PET-MAD-S 1.6 (machine-learned potential) run on ZrSi2C3 [Imm2], under biaxial strain of -1.2% in the (100) plane finished: energy relative to the unstrained cell = 4.308 meV/atom, mean in-plane stress, positive in tension = -4.958 GPa
HSE06+D3 run on LaF2Cl [R-3m] finished: density = 4.641 g/cm³, mean distance to the nearest neighbour = 2.544 Å, lattice constant a = 4.153 Å, lattice constant c = 30.52 Å, mean distance from the Cl site to its 7 nearest neighbours = 3.036 Å